[r²SCAN+rVV10] tetragonal Ba2Sr2In2N (I41/amd): elongation of the crystal's equilibrium form = 1, flatness of the Wulff construction = 1.02, percentage area of the main crystallographic form in the equilibrium habit = 23 %, average surface energy of the equilibrium crystal shape = 0.61 J m⁻², 5 nm particle formation energy = -0.472 eV per atom, degree of sphericity of the equilibrium crystal habit = 0.96
[DFT-r2SCAN] Zr6ON (R32): elongation of the crystal's equilibrium form = 1.02, flatness of the Wulff construction = 1, average surface energy of the equilibrium crystal shape = 1.89 J m⁻², 5 nm particle formation energy = -1.008 eV per atom, degree of sphericity of the equilibrium crystal habit = 0.96
[DFT-r2SCAN] cubic Li2MgTi3O8 (P213): elongation of the crystal's equilibrium form = 1, flatness of the Wulff construction = 1, percentage area of the main crystallographic form in the equilibrium habit = 61 %, average surface energy of the equilibrium crystal shape = 1.01 J m⁻², 5 nm particle formation energy = -3.014 eV per atom, degree of sphericity of the equilibrium crystal habit = 0.91
[DFT-r2SCAN] orthorhombic Rb2Lu2Ti3O10 (Pbca): elongation of the crystal's equilibrium form = 1.11, flatness of the Wulff construction = 8.24, percentage area of the main crystallographic form in the equilibrium habit = 81 %, average surface energy of the equilibrium crystal shape = 0.29 J m⁻²
[DFT-r2SCAN] tetragonal Pd4Pt4Sn (I4/mmm): elongation of the crystal's equilibrium form = 1.02, flatness of the Wulff construction = 1, percentage area of the main crystallographic form in the equilibrium habit = 57 %, average surface energy of the equilibrium crystal shape = 1.59 J m⁻², 5 nm particle formation energy = -0.046 eV per atom, degree of sphericity of the equilibrium crystal habit = 0.94
[DFT-r2SCAN] HoP5 (P21/m): elongation of the crystal's equilibrium form = 1.07, flatness of the Wulff construction = 1.26, average surface energy of the equilibrium crystal shape = 0.87 J m⁻², 5 nm particle formation energy = -0.503 eV per atom
[DFT-r2SCAN] tetragonal NaMn5Ir4As (P4/nmm): elongation of the crystal's equilibrium form = 1, percentage area of the main crystallographic form in the equilibrium habit = 81 %, average surface energy of the equilibrium crystal shape = 0.61 J m⁻²
[DFT-r2SCAN] Rb2V3O8 (P4bm): elongation of the crystal's equilibrium form = 1